Calculated properties

gaseous Pt(CH3N(CH3)NH)(MeCp)(CH3)2 by ωB97X-D3(BJ) -> dipole moment 1.61 D
gaseous NbF4(OiPr), name: tetrafluoro(isopropoxo)niobium by ωB97M-V without VV10//ωB97X-D3(BJ) -> dipole moment 4.57 D
gaseous Ir(SiH3)(acac)2, acac: acetylacetonate by ωB97X-D3(BJ) -> dipole moment 1.24 D
gaseous Ta(CH3O)2F3 by ωB97X-D3(BJ) -> dipole moment 3.81 D
gaseous Ga(OH)F2 by ωB97X-D3(BJ) -> dipole moment 2.05 D
gaseous Pt(CH3CH(CH3)O)(CH3)(cod), cod: 1,5-cyclooctadiene by ωB97X-D3(BJ) -> dipole moment 4.15 D
gaseous PtHCl2I(CO)2 by ωB97X-D3(BJ) -> dipole moment 4.44 D
gaseous Al(N(CH3)2)2(iPr-amd), iPr-amd: N,N'-diisopropylacetamidinate by ωB97X-D3(BJ) -> dipole moment 4.06 D
gaseous La(C2H12B2N)3(thf) (C2H12B2N has SMILES [BH3-][N+]([BH3-])(C)C), from the crystal with space group Pca21, 8 formula units per primitive cell, hypothetical packing copied from the Nd analogue, an ordered model of a disordered crystal by rev-vdW-DF2 -> dipole moment 4.50 D, mean La-O bond length 2.582 Å, mean La-B bond length 2.912 Å
gaseous Ti(N(CH3)2)2(NH2NH)Cl by ωB97X-D3(BJ) -> dipole moment 4.17 D
gaseous Ti(iPr-amd)Cl3, iPr-amd: N,N'-diisopropylacetamidinate by ωB97X-D3(BJ) -> dipole moment 7.13 D
gaseous Ta(CH3)4Br by ωB97X-D3(BJ) -> dipole moment 1.94 D
gaseous Pt(CO)3(CNMe), name: tricarbonyl(methyl isocyanide)platinum by ωB97M-V without VV10//ωB97X-D3(BJ) -> dipole moment 5.99 D
gaseous GaMe3(py), name: trimethyl(pyridine)gallium by ωB97M-V without VV10//ωB97X-D3(BJ) -> dipole moment 6.01 D
gaseous YH(OiPr)2, name: hydridodiisopropoxoyttrium by ωB97M-V without VV10//ωB97X-D3(BJ) -> dipole moment 2.80 D
gaseous Mo(CH3S)F5 by ωB97X-D3(BJ) -> dipole moment 4.05 D
gaseous TaH2(CH3S)Cp2 by ωB97X-D3(BJ) -> dipole moment 4.84 D
gaseous RuH(SH)(CO)3 by ωB97X-D3(BJ) -> dipole moment 1.58 D
gaseous Sn(N(CH3)2)3(HCOO) by ωB97X-D3(BJ) -> dipole moment 0.79 D
gaseous Hf(NHSi(OSiH3)3)CpCl2 by ωB97X-D3(BJ) -> dipole moment 2.97 D
gaseous CH3N(CH3)SiH2SiH2Cl by ωB97X-D3(BJ) -> dipole moment 1.55 D
gaseous Ga(C2H5)I2 by ωB97X-D3(BJ) -> dipole moment 2.36 D